DFT results

Calculations on hcp elemental cadmium (P63/mmc) with DFT (LDA) (remark: doubtful) yield a ⟨v_F⟩ of 13.03 10⁵ m/s.
With DFT-PBEsol, we obtain for LuIn3 (Pm-3m) (remark: doubtful) a ⟨v_F⟩ of 7.262 10⁵ m/s.
Calculations on hcp elemental magnesium (+4.5% biaxial strain in (10-10), no Poisson relaxation) with DFT-PBEsol (remark: doubtful) yield a ⟨v_F⟩ of 9.598 10⁵ m/s and an energy difference ΔE with respect to the unstrained lattice of 19.37 meV atom⁻¹.
Calculations on 4H-metallic silver (P63/mmc) (initial space group P63/mmc) with PBE+D3(BJ) (remark: doubtful) yield a ⟨v_F⟩ of 13.72 10⁵ m/s.
With DFT-PBEsol, we obtain for niccolite (nickel monoarsenide) (+2% biaxial strain in (0001), no Poisson relaxation) (remark: doubtful) a ⟨v_F⟩ of 5.087 10⁵ m/s.